{"formula": "TiN", "sg": "Fm-3m", "case": "self-supporting film (orientation (100), thickness 4.02 nm), 19-atomic-layer film with current flowing along [011] at 300 K", "xc": "r2SCAN", "remark": "not checked against measurements", "ballistic-limit G/W [G₀/nm]": 62.9, "ballistic conductance per unit cross-sectional area [×10¹⁵ S/m²]": 1.21, "conductance per unit cross section relative to bulk in the ballistic limit": 0.964, "ratio of electrical conductivity to that of the bulk for a common constant relaxation time": 0.920}
{"formula": "gaseous CBr2⁻", "case": "doublet, anion of: dibromomethylene", "xc": "ωB97X-D3(BJ)", "harmonic frequency 1 of 3 (lowest to highest) [1/cm]": 154, "harmonic frequency 2 of 3 (lowest to highest) [1/cm]": 449, "harmonic frequency 3 of 3 (lowest to highest) [1/cm]": 496}
{"formula": "pair of neutral V and Kr atoms in vacuum", "case": "ΔE = E_pair − ΣE_atom, lowest electronic state identified", "xc": "scalar-relativistic PBE0", "remark": "not checked against measurements", "interatomic potential at 2 Å [eV]": 2.386, "interatomic potential at 2.2 Å [eV]": 1.012, "interatomic potential at 2.4 Å [eV]": 0.425, "interatomic potential at 2.6 Å [eV]": 0.183, "interatomic potential at 2.8 Å [eV]": 0.084, "interatomic potential at 3 Å [eV]": 0.042}
{"formula": "amorphous multicomponent oxide with In, Ga and Zn cations in a mole ratio of 1:1:4", "case": "O atom (bonded to 1 Ga and 3 Zn; 3.84 Å from the defect) at an O vacancy (charge 0; the missing O was bonded to 4 Zn; nearest metals Zn at 1.5 Å, Zn at 1.8 Å, Zn at 1.9 Å, Zn at 3.2 Å and Zn at 3.3 Å)", "xc": "LAK on r2SCAN geometries", "remark": "such values missed their lab check; a learned potential made the glass", "oxygen-17 quadrupolar coupling C_Q [MHz]": -2.44}
{"formula": "free-standing (010) slab of polar orthorhombic (Pca21) HfO2 with 6 cation layers", "case": "bare slab, polar direction along c", "xc": "one-shot HSE06 on r2SCAN+rVV10 orbitals and geometries", "remark": "not checked against measurements; the k-mesh can miss a band edge", "E_ea relative to the bulk conduction-band edge (mean of both sides) [eV]": 2.33}
{"formula": "RuAl", "sg": "Pm-3m", "case": "tensile axis ∥ [100], all other σ_ij = 0", "xc": "RPBE", "tensile stress (true) at 15% extension [GPa]": 21.3, "tensile stress (true) at 16.2% extension [GPa]": 21.2, "tensile stress (true) at 17.5% extension [GPa]": 20.2}
{"formula": "the reaction Al(EtCp)I* → AlI* + (EtCp)* on Al/Ni-terminated NiAl(110)", "xc": "r2SCAN+rVV10//rev-vdW-DF2", "remark": "the same calculation in rev-vdW-DF2 missed its lab check", "reaction barrier measured from the adsorbed reactant [eV]": 0.52}
{"formula": "gaseous HfH(NMe2)2", "case": "name: bis(dimethylamido)hydridohafnium", "xc": "ωB97X-D3(BJ)", "zero-point energy [eV]": 4.591}
{"formula": "wurtzite-type ZnO(10-10), clean surface", "case": "surface unit cell of 1.34 nm²", "xc": "HSE06-D3(BJ)//r2SCAN+rVV10", "valence band maximum of the slab relative to vacuum [eV]": -6.72, "lowest unoccupied state of the slab, referenced to the vacuum level [eV]": -4.17}
{"formula": "Zr5Pb3Si", "sg": "P6_3/mcm", "case": "r2SCAN-relaxed structure", "xc": "HSE06 + Boltzmann transport with a constant mean free path", "remark": "the same calculation in r2SCAN missed its lab check; the mean Hall coefficient's sign depends on the scattering that is assumed", "initial slope dρ_H/dB of the ordinary Hall resistivity for B ∥ a at 295 K (negative if electron-like) [×10⁻¹⁰ m³/C]": 0.434, "ordinary Hall coefficient R_0 in the low-field limit (T = 295 K, H ∥ c, negative for electrons) [×10⁻¹⁰ m³/C]": 1.29, "direction-averaged initial slope dρ_H/dB of the ordinary Hall resistivity at 295 K (negative if electron-like) [×10⁻¹⁰ m³/C]": 0.718}
{"formula": "methylated amorphous SiO2 with 2.8 Si-CH3/nm² and 1.4 OH/nm² (model of SiOCH)", "case": "NH3 adsorbed on a full inhibitor layer of bis(dimethylamino)dimethylsilane (bound by SiMe2(NMe2)2 + H* → SiC4H12N* + C2H7N; 0.7 per nm²), lateral cell area 1.45 nm², under 10 Pa of gas", "xc": "transition-state theory on optB88-vdW//r2SCAN+rVV10", "remark": "r2SCAN+rVV10 missed its lab check on layers' densities and losses; one patch of a glass that a learned potential made; the slab may have a lower form", "base-10 logarithm of the equilibrium fractional coverage of the intact adsorbate at 250 °C, without reactions": -6.4}
{"formula": "ZnInGaO4", "sg": "R3m", "case": "beryllium dopant on an indium site, chemical potentials referenced to the elemental phases", "xc": "r2SCAN with HSE06 band edges", "remark": "not checked against measurements", "E_form (E_F at midgap) [eV]": 1.32, "favoured charge state with the Fermi energy at the middle of the band gap [e]": -1}
{"formula": "Si2N2O on Si(001)", "case": "Si dangling bond (backed by three Si, a centre of the Pb family) near the interface, 0.9 Å into the Si from interface 1", "xc": "TASK", "remark": "one site in one model; the same calculation in HSE06 failed its lab check", "effective U for charge state 0 [eV]": 1.08}
{"formula": "GaBr3 adsorbed on bare Cu(111)", "case": "coverage 1.14 per nm², intact", "xc": "r2SCAN+rVV10", "remark": "at best metastable, as a reacted form is lower in r2SCAN+rVV10", "surface preparation energy (distortion to the adsorption geometry) [eV]": 0.17, "adsorbate strain energy (distortion/interaction analysis) [eV]": 1.19, "interaction energy between the deformed adsorbate and the deformed surface [eV]": -3.67, "non-local dispersion part of the adsorption energy [eV]": -0.62, "ZPE change on adsorption [eV]": 0.00, "highest normal-mode wavenumber of the adsorbate in the harmonic approximation [1/cm]": 246}
{"formula": "gaseous SeOBr⁺", "case": "singlet, cation of: bromooxoselenium", "xc": "ωB97X-D3(BJ)", "Hirshfeld charge q(Se) [e]": 0.82, "Hirshfeld charge q(O) [e]": -0.10, "Hirshfeld charge q(Br) [e]": 0.28}
{"formula": "amorphous multicomponent oxide with In, Ga and Zn cations in a mole ratio of 3:1:2", "case": "O atom (bonded to 4 In; 2.29 Å from the defect) at an O vacancy (charge +2; the missing O was bonded to 3 In and 1 Zn; nearest metals Zn at 1.9 Å, In at 2.3 Å, In at 2.4 Å, In at 2.6 Å and In at 3.4 Å)", "xc": "HSE06 on r2SCAN geometries", "remark": "such values missed their lab check; a learned potential made the glass; includes a lasting rearrangement of the glass", "oxygen-17 quadrupolar coupling C_Q [MHz]": 0.97}
{"formula": "the gas-phase dissociation PtCl(CO)2⁺ → Pt(CO)2 + Cl⁺", "xc": "ωB97M-V//ωB97X-D3(BJ)", "remark": "not checked against measurements", "ΔE_diss(0 K) [eV]": 6.70}
{"formula": "AlMe2Cl adsorbed on bare tetragonal SrTiO3(001), SrO-ended", "case": "0.83 intact molecules per nm²", "xc": "RPBE-D3//r2SCAN+rVV10", "remark": "not checked against measurements; the real surface's reconstruction is left out", "E(adsorbate/surface) − E(surface) − ½E([AlMe2Cl]2) [eV]": -2.76}
{"formula": "amorphous multicomponent oxide with In, Ga and Zn cations in a mole ratio of 2:1:1", "case": "Zn atom (bonded to 3 O; 2.82 Å from the defect) at interstitial H (charge -1; as a hydroxyl; nearest metals In at 2.6 Å, In at 2.7 Å, Zn at 2.8 Å, Ga at 2.8 Å and Zn at 3.2 Å)", "xc": "r2SCAN", "remark": "not checked against measurements; a learned potential made the glass; it may ionize in a larger cell; metals trap two of the electrons, and in HSE06 such forms are almost never as stable as charge +1; without the cell's charged background, about 0.2 eV higher per unit of positive charge; with the core hole its sign may differ", "Zn 1s BE shift (initial state only) vs. mean Zn BE of the defect-free film [eV]": 0.91, "initial-state zinc 1s core-electron binding energy minus that of the same atom without the defect [eV]": 0.06}
{"formula": "bare W(110)", "case": "trimethylaluminium adsorbed on a full inhibitor layer of aniline (bound by aniline → C6H6N* + ½ H2; 2.0 per nm²), less one molecule per cell,, 1.48 nm² cell", "xc": "r2SCAN+rVV10", "remark": "not checked against measurements", "molecular E_ads, negative for exothermic adsorption [eV]": -2.20}
{"formula": "lutetium-doped zinc blende Al0.67Sc0.33N, 4.17 at.% on the cation sublattice", "case": "zero stress, one Al30Sc16Lu2N48 special quasirandom structure (SQS)", "xc": "HSE06 on r2SCAN+rVV10 geometries", "remark": "not checked against measurements", "energy relative to the wurtzite phase [meV per formula unit]": 124.5}
{"formula": "non-crystalline Si3N4 with 4.3 surface NH2 and 4.3 surface NH per square nanometer", "case": "bis(ethylcyclopentadienyl)ruthenium adsorbed on a full inhibitor layer of HCOOH (bound by HCOOH + NH2* → CHO2* + NH3; 4.3 per nm²), 1.16 nm² surface unit cell", "xc": "ωB97M-V//r2SCAN+rVV10", "remark": "not checked against measurements; one patch of a glass that a learned potential made; the slab has a lower form", "molecular E_ads, negative for exothermic adsorption [eV]": -1.24}
{"formula": "splitting of chemisorbed CH3C into adsorbed CH2C and a hydrogen adatom on Si-terminated TaSi2(10-12)", "xc": "harmonic transition-state theory on RPBE//rev-vdW-DF2", "log10 of the forward rate constant in s⁻¹ at 200 °C": 3.5, "log10 of the forward rate constant in s⁻¹ at 300 °C": 5.1, "log10 of the forward rate constant in s⁻¹ at 400 °C": 6.3, "log10 k_b (s⁻¹ per site, unit coverages) at 300 °C": 7.3}
{"formula": "pristine molybdenum (110) substrate", "case": "C atom (bonded to H, O and C, and to 2 Mo of the surface) of intact adsorbed butanal, surface coverage 0.89 nm⁻²", "xc": "r2SCAN+rVV10", "length of the C–H bond [Å]": 1.14, "length of the C–O bond [Å]": 1.42, "internuclear distance of the carbon-carbon bond [Å]": 1.51, "shortest C(adsorbate)–Mo(surface) bond length [Å]": 2.26, "largest C(adsorbate)–Mo(surface) bond distance [Å]": 2.35, "vertical distance above the highest heavy atom of the adsorbate-free surface [Å]": 1.7}
{"formula": "amorphous In-Ga-Zn oxide (In:Ga:Zn = 10:1:1)", "case": "O atom (bonded to 3 In; 3.83 Å from the defect) at interstitial H (charge +1; as a hydroxyl; nearest metals In at 2.6 Å, In at 2.7 Å, In at 2.7 Å, Ga at 2.9 Å and In at 3.0 Å)", "xc": "HSE06 on r2SCAN geometries", "remark": "such values missed their lab check; a learned potential made the glass", "oxygen-17 quadrupolar coupling C_Q [MHz]": 2.42}
{"formula": "porous carbon-doped oxide (SiCOH) with a methyl-to-silicon ratio of 2:3 (Si27C18O45H54 supercell)", "case": "one H2 molecule, at rest in the lowest-energy site of one cell, centered 2.7 Å from the nearest atom of the pristine glass, shortest H–H contact 2.56 Å", "xc": "r2SCAN+rVV10", "remark": "the glass is a bond-switching model", "highest harmonic frequency from the guest-only partial Hessian [1/cm]": 4370, "2nd highest harmonic normal-mode frequency of the gas species with the glass network fixed [1/cm]": 220, "3rd largest harmonic wavenumber of the guest species with the host immobilized [1/cm]": 200, "4th highest harmonic vibrational wavenumber of the guest in the rigid glass [1/cm]": 130}
{"formula": "a 6-atom Ir cluster on bare MgO(100)", "case": "lowest form found, unreacted with the surface", "xc": "HSE06+D3(BJ)//r2SCAN+rVV10", "remark": "the same calculation in r2SCAN+rVV10 missed its lab check", "average adatom–adatom binding energy per atom of the cluster, isolated-adatom reference (positive = attractive) [eV]": 2.36, "binding energy per atom relative to free atoms (positive = bound) [eV]": 4.42, "ΔE of fission into supported clusters of size 4 and 2 [eV]": 4.51}
{"formula": "amorphous InZnO_x (In/Zn = 1/1)", "case": "O atom (bonded to 2 In and 2 Zn; 3.81 Å from the defect) at an O vacancy holding one H (charge -1; as H on metal; the missing O was bonded to 2 In and 1 Zn; nearest metals In at 1.9 Å, Zn at 2.1 Å, In at 2.2 Å, In at 3.2 Å and Zn at 3.6 Å)", "xc": "LAK on r2SCAN geometries", "remark": "such values missed their lab check; a learned potential made the glass; the structure isn't a minimum in HSE06; it may ionize in a larger cell; metals trap two of the electrons, and in HSE06 such forms are almost never as stable as charge +1", "oxygen-17 quadrupolar coupling C_Q [MHz]": -1.46}
{"formula": "Si–O bond cleavage in SiH2(OSiH3)–OSiH3 (HSQ cluster model) by H2O in aqueous solution", "case": "microsolvated by 3 additional waters, in pure water, associative channel", "xc": "ωB97M-V/C-PCM//B3LYP-D4", "remark": "this method missed its lab check; in ωB97M-V/SMD it lies below a neighboring minimum, so is no barrier from that side", "Gibbs energy of the third activated complex (breaking of the Si-O bond and transfer of H) minus that of the separated reactants at 25 °C [kJ mol⁻¹]": 76.3}
{"formula": "pair of neutral O and Cl atoms in vacuum", "case": "energies in the center-of-mass system, classical scattering by the repulsive branch of the lowest state identified", "xc": "scalar-relativistic ωB97M-V", "remark": "not checked against measurements", "MTCS at 100 eV [Å²]": 2.01, "MTCS at 300 eV [Å²]": 1.20, "MTCS at 1000 eV [Å²]": 0.506, "MTCS at 3000 eV [Å²]": 0.200}
{"formula": "Ru", "sg": "P6_3/mmc", "case": "F–vacancy complex, F coordinated by 3 Ru, vacancy formation energy included, F referenced to gas-phase F2", "xc": "RPBE on rescaled r2SCAN geometries", "remark": "not checked against measurements", "E_sol (no ZPE) [eV]": 2.07, "ΔE_sol (with r2SCAN ZPE correction) [eV]": 2.09}
{"formula": "aqueous cleavage of the Sn-O bond of Sn(OH)3-OZn(OH)(H2O)2 (a cluster model of an oxide of In, Ga, Zn or Sn, such as IGZO or ITO) by OH⁻", "case": "3 more waters included explicitly, 1 mol dm⁻³ etchant, proceeds by hydrolysis", "xc": "LC-ωPBE-D3(BJ)/SMD//B3LYP-D4", "remark": "this method missed its lab check; the change with temperature is unreliable; the metal has fewer neighbors than in many solids, so may react far more easily than its film; the metal may hold too few waters; ωB97M-V's barriers on metals are below measured ones; forms with a further bridge, which can be much lower, were left out", "decadic logarithm of the Eyring–Polanyi rate per bond in s⁻¹ at 80 °C with etchant at 1 mol dm⁻³": 4.8}